Computed values

Crystal & Symmetry & System & experiment & Method & Calculated band gap [eV] \\
\hline
Ge2Bi2Se5 & - & 2D form & - & DFT-PBEsol & 0.6 \\
Au9Li & Pmmm & - & - & HISS & 0.0 \\
rhombohedral La2Pt & R-3m, No. 166 & - & - & DFT-HSE06 & 0.0 \\
InS & P63/mmc & at 8 GPa & InS (orthorhombic, Pnnm) at ambient pressure: band gap = 1.9 eV & DD-r²SCANH & 2.0 \\
Nb4WSe10 & R3m & -3% biaxial strain in the (0001) plane & - & GFN1-xTB (tight binding) & 0.0 \\
C18H8N4S2 & C2/m & at 1 GPa & - & HSE06+D3(BJ) & 1.4 \\
cubic Pt7Ge & Fm-3m, No. 225 & +2% axial strain along [110] at fixed cross-section & - & DFT-PBEsol & 0.0 \\
Fe2Ga2O5 & P-3m1 & spins alternating (11-20) planes & - & DFT-HSE06 & 0.0 \\